Computed values

Task: estimate the BEEF-vdW result for KP3Si2 (C2/c, monoclinic).
Answer: theoretical minimum direct band gap 1.23 eV